Computed values

(1 1 0)-oriented orthorhombic Pt₃Zr₂Si₄ surface (#64), thickness t = 10.1 Å
functional: LDA
work function Φ: 4.6 eV

(0 1 0)-oriented orthorhombic TiSi surface (#65), thickness t = 12.4 Å
functional: r2SCAN
work function Φ: 3.5 eV

(1 0 0)-oriented tetragonal MnNb₈ surface (#139), thickness t = 14.5 Å
functional: r2SCAN+rVV10
work function Φ: 3.9 eV

(1 1 0)-oriented tetragonal Cu₄Pt surface (#139), thickness t = 7.7 Å
functional: BEEF-vdW
work function Φ: 5.1 eV

(0 0 1)-oriented orthorhombic PdTiSi surface (#62), thickness t = 7.4 Å
functional: PBEsol
work function Φ: 4.1 eV

(101̄0)-oriented hexagonal FeB₄ surface (#194), thickness t = 4.9 Å
functional: r2SCAN
work function Φ: 4.6 eV

TiNiSnS3, Bi substituting for Sn in a sheet, 1 in 6
functional: LDA
remark: doubtful
work function Φ: 4.6 eV

(1 0 0)-oriented tetragonal GaPd₂CaGe surface (#129), thickness t = 4.2 Å
functional: r2SCAN+rVV10+SOC
work function Φ: 3.8 eV

(1 0 0)-oriented tetragonal CoYSi surface (#129), thickness t = 3.9 Å
functional: HSE06
work function Φ: 3.1 eV

Ta₂S, vanadium substituting for Ta (13-fold site) in a sheet, 12.5% V substitution
functional: PBEsol
remark: doubtful
work function Φ: 4.1 eV

YbAuIn2 (Cmcm), (001) surface, 3.8 Å film
functional: MS-PBEl
work function Φ: 3.8 eV

(1 0 1)-oriented tetragonal RuCeAsO surface (#129), thickness t = 10.8 Å
functional: PBEsol
work function Φ: 2.9 eV